Computed values

BaMgO6PbTe in F-43m, #216 was studied in r2SCAN, where its net magnetization equals 0.00 Bohr magnetons per atom.
Within r2SCAN, BiLa2O2 in P21/c, #14 is found to have an E_form of -2.95 eV/atom.